- NbNiTe2 [Pmna]: r2SCAN+rVV10 frequency of ⁹³Nb's highest NQR line 8.00 MHz